First-principles data

Within r²SCAN, GaAuHf [P6₃mc] is found to have a modulus of elasticity in shear of 67 GPa and a Young's modulus of 173 GPa.
Within r²SCAN+rVV10, B9C2N9 [P1] is found to have a modulus of elasticity in shear of 103 GPa and a Young's modulus of 251 GPa.
TlGaTe2 [I4/mcm] was studied in r²SCAN+rVV10, where its modulus of elasticity in shear equals 17 GPa and its Young's modulus equals 43 GPa.
Within r²SCAN, AlZnP₃ [Pnn2] is found to have a modulus of elasticity in shear of 45 GPa and a Young's modulus of 113 GPa.
Within r²SCAN, GaRh₂Ni₅ [P4/mmm] is found to have a modulus of elasticity in shear of 87 GPa and a Young's modulus of 230 GPa.
Within r²SCAN+rVV10, Ag₂Cs₃H₄Br₄F₅ [P-42m] is found to have a modulus of elasticity in shear of 7 GPa and a Young's modulus of 18 GPa.
Pd30Rh6Te23 [P1] was studied in r²SCAN, where its modulus of elasticity in shear equals 29 GPa and its Young's modulus equals 78 GPa.
Within r²SCAN+rVV10, ordered Ac₂Te₀.₅S₂.₅ [Cc] is found to have a modulus of elasticity in shear of 28 GPa and a Young's modulus of 71 GPa.
AlNiCoZr [F-43m] was studied in r²SCAN, where its modulus of elasticity in shear equals 89 GPa and its Young's modulus equals 225 GPa.
Be₄CuBTe₆ [C222] was studied in r²SCAN+rVV10, where its modulus of elasticity in shear equals 44 GPa and its Young's modulus equals 108 GPa.
Within r²SCAN+rVV10, Ti₂LaRbO₆ [Pm-3m] is found to have a modulus of elasticity in shear of 111 GPa and a Young's modulus of 280 GPa.
Within r²SCAN+rVV10, NaBiS2 [C2/c] is found to have a modulus of elasticity in shear of 24 GPa and a Young's modulus of 56 GPa.